Computed values

HSE06 on r2SCAN geometries predicts that an In atom (bonded to 5 O; 3.31 Å from the defect) at an O vacancy (charge +2; the missing O was bonded to 1 In, 1 Ga and 1 Zn; nearest metals Zn at 2.0 Å, In at 2.3 Å, Ga at 2.5 Å, Zn at 3.1 Å and In at 3.3 Å) in a-InGaZnO4 (cooling rate 270 K/ps) (remark: such values missed their lab check, which had only other elements; a learned potential made the glass; the sign means little, as η is near 1) has a ¹¹⁵In NMR quadrupolar coupling parameter C_Q of -162 MHz.